Mg1 Rh1 Zr1 in Pnma by r2SCAN meta-GGA => computed Eg 0.00 eV